At the LAK on r2SCAN geometries level, an O atom (bonded to 2 In and 1 Zn; 3.25 Å from the defect) at an O vacancy (charge 0; the missing O was bonded to 2 Ga and 1 Zn; nearest metals Zn at 1.5 Å, Ga at 1.5 Å, Ga at 2.6 Å, In at 3.3 Å and In at 3.8 Å) in amorphous InGaZnO4 with a low mass density of 5.24 g cm⁻³ (remark: such values missed their lab check; a learned potential made the glass; includes a lasting rearrangement of the glass) shows a ¹⁷O C_Q of 3.28 MHz.